Computed values

With transition-state theory on rev-vdW-DF2//r2SCAN+rVV10, we obtain for the reaction Ru(PhEt)(Et-chd·H)* + H2 → Ru(Et-chd·H)(H2)* + PhEt (with further changes of bonds) on amorphous HfO2 with 6.7 OH per nm², carrying the product of O-H* + Ru(PhEt)(Et-chd) → O-Ru(PhEt)(Et-chd·H)* (1.19 nm² cell, gas at 10 Pa) (remark: not checked against measurements; a lower path may exist; one patch of a glass that a learned potential made; other bonds change too; the precursor's own reaction is doubtful; the saddle covers only part of the step; with estimated vibrations) a log10 of the site-normalized net reaction rate in s⁻¹ at 150 °C, with competing channels neglected of -10.8, a log10 of the site-normalized net reaction rate in s⁻¹ at 250 °C, with competing channels neglected of -8.2, a log10 of the site-normalized net reaction rate in s⁻¹ at 350 °C, with competing channels neglected of -6.4 and a log10 of the site-normalized net reaction rate in s⁻¹ at 450 °C, with competing channels neglected of -5.1.
Calculations on the reaction MoCl5 → MoCl4* + Cl* at a full inhibitor layer of 1,3-diisopropylimidazol-2-ylidene (bound by IiPr → C9H15N2* + ½ H2; 2.0 per nm²) on bare (110) face of molybdenum (in-plane cell area 1.54 nm², pressure of the gas 10 Pa) with transition-state theory on rev-vdW-DF2//r2SCAN+rVV10 (remark: not checked against measurements; each molecule is taken to wait as the bound ion; from a constrained structure, not a true saddle; the adsorbed precursor is ionized, so this holds only at about one per cell; the product can fall back, so it assumes a further step that takes 1 s; the reference layer relaxed to a lower form; with estimated vibrations) yield a log10 of the site-normalized net reaction rate in s⁻¹ at 250 °C, with competing channels neglected of -2.2, a log10 of the site-normalized net reaction rate in s⁻¹ at 400 °C, with competing channels neglected of -2.0 and a log10 of the site-normalized net reaction rate in s⁻¹ at 550 °C, with competing channels neglected of -2.4.
With transition-state theory on optB88-vdW//r2SCAN+rVV10, we obtain for the reaction HfCl4 → HfCl3* + Cl* at a full inhibitor layer of aniline (bound by aniline + OH* → C6H6N* + H2O; 4.9 per nm²), less one molecule per cell, on OH-terminated wurtzite ZnO(0001) with a bridging hydroxyl density of 5.6 nm⁻² (in-plane cell area 1.44 nm², pressure of the gas 10 Pa) (remark: not checked against measurements; a product has no bond to the surface, and might desorb; a surface atom is drawn up, over an unknown barrier; from a constrained structure, not a true saddle; other bonds change too; the polar slab has an unscreened field; the top may be a constrained point on the way into the layer; with estimated vibrations) a decadic logarithm of the reverse reaction rate constant, k in s⁻¹, at 250 °C of -6.5.
With transition-state theory on r2SCAN+rVV10, we obtain for dimethylbis(methylcyclopentadienyl)hafnium adsorbed on bare (0001) face of ruthenium (in-plane cell area 1.57 nm², pressure of the gas 10 Pa) (remark: the adsorbed molecule has a nearly broken bond) a log10 of the equilibrium fractional coverage by the intact molecule at 250 °C, ignoring reactions of 0.0.
Calculations on the reaction [C5H4N]* + Mo(cht)(CO)3 → [C5H4N]Mo(cht)(CO)2* + CO (Mo(cht)(CO)3 = tricarbonyl(cycloheptatriene)molybdenum) at a full inhibitor layer of pyridine (bound by pyridine → C5H4N* + ½ H2; 4.5 per nm²), less one molecule per cell, on TiN(100) (clean surface) (surface cell area 1.78 nm²) with r2SCAN+rVV10 (remark: not checked against measurements; a spectator ligand has slipped on or left its metal; its electronic state is in doubt) yield a ΔE‡ (from the adsorbed state) of 2.76 eV.
With transition-state theory on r2SCAN+rVV10, we obtain for the reaction O-[C5H10F3Si]* + HfCl4 → O-HfCl3* + [C5H10F3Si]Cl at a full inhibitor layer of (dimethylamino)dimethyl(3,3,3-trifluoropropyl)silane (bound by SiMe2(C2H4CF3)(NMe2) + H* → SiC5H10F3* + C2H7N; 2.1 per nm²), less one molecule per cell, on amorphous SiO2 with 4.1 OH per nm² (1.45 nm² cell, gas at 10 Pa) (remark: not checked against measurements; one patch of a glass that a learned potential made; the slab has a lower form; with estimated vibrations) a log10(A / s⁻¹) for the reaction from the adsorbed state at 250 °C of 13.1 and a decadic logarithm of the rate coefficient in s⁻¹ for reaction out of the adsorbed state at 250 °C of 0.1.
Calculations on the reaction Ru(tmm)(CO)3 → C7H5O3Ru* + H* (by C-H scission; Ru(tmm)(CO)3 = tricarbonyl(trimethylenemethane)ruthenium) at a full inhibitor layer of aniline (bound by aniline → C6H6N* + ½ H2; 2.7 per nm²) on bare (110) face of tungsten (in-plane cell area 1.48 nm², pressure of the gas 10 Pa) with transition-state theory on rev-vdW-DF2//r2SCAN+rVV10 (remark: not checked against measurements; an unconfirmed saddle; with estimated vibrations) yield a decadic logarithm of the rate coefficient in s⁻¹ for reaction out of the adsorbed state at 250 °C of -2.6.
Calculations on H2 adsorbed on a full inhibitor layer of bis(dimethylamino)dimethylsilane (bound by SiMe2(NMe2)2 + H* → SiC4H12N* + C2H7N; 2.0 per nm²) on amorphous MoO3 with 4.1 OH per nm² (a model of molybdenum's native oxide) (1.46 nm² cell, gas at 10 Pa) with transition-state theory on HSE06-D3(BJ)//r2SCAN+rVV10 (remark: r2SCAN+rVV10 missed its lab check on layers' densities and losses; one patch of a glass that a learned potential made) yield a log10 of the equilibrium fractional coverage by the intact molecule at 250 °C, ignoring reactions of -7.4.
With HSE06-D3(BJ)//r2SCAN+rVV10, we obtain for the reaction O-H* + MoO2(acac)2 → O-MoO2(acac)* + Hacac (MoO2(acac)2 = bis(acetylacetonato)dioxomolybdenum) at a full inhibitor layer of bis(dimethylamino)dimethylsilane (bound by SiMe2(NMe2)2 + H* → SiC4H12N* + C2H7N; 1.8 per nm²) on amorphous Al2O3 surface with an OH density of 7.2 nm⁻² (surface cell area 1.11 nm²) (remark: not checked against measurements; a higher saddle may lie on the way; an unconfirmed saddle; one patch of a glass that a learned potential made; the slab has a lower form) a transition-state energy relative to the separated reactants of -0.02 eV.
With r2SCAN+rVV10, we obtain for the reaction Ru(chd)(CO)3 → Ru(CO)3* + chd* (Ru(chd)(CO)3 = tricarbonyl(1,3-cyclohexadiene)ruthenium) at a full inhibitor layer of 3-hexyne (bound by hexyne → C6H9* + ½ H2; 2.7 per nm²), less one molecule per cell, on bare (111) face of copper (surface cell area 1.48 nm²) (remark: the inhibitors move aside, over an unknown barrier) a QTAIM charge of the reacting Ru atom at the transition state of 0.49 e.
Calculations on the reaction O-H* + Hf(NO3)4 → O-Hf(NO3)3* + HNO3 on OH-covered wurtzite CoO(0001) (5.7 bridging OH/nm²) as a model for the native oxide on Co (surface cell area 1.40 nm²) with rev-vdW-DF2//r2SCAN+rVV10 (remark: r2SCAN+rVV10 missed its lab check on barriers; a lower path may exist; includes a rearrangement of the surface; the adsorbed molecule has a nearly broken bond; this method nearly closes the oxide's gap) yield a ΔE‡ (from the adsorbed state) of 1.18 eV.
With r2SCAN+rVV10, we obtain for dichlorobis(cyclopentadienyl)hafnium adsorbed on distorted bare cubic TaN(100) surface (surface cell area 1.54 nm²) (remark: a structure isn't fully relaxed; its electronic state is in doubt; the ideal slab's distortion is peculiar to this cell) a shortest hafnium–nitrogen distance, from the molecule to the surface of 2.15 angstrom, a shortest chlorine–tantalum distance, from the molecule to the surface of 2.54 angstrom, a Δd_max(Hf–Cl)/d_0 upon adsorption of 11 % and a Bader net charge of the adsorbate of -0.14 e.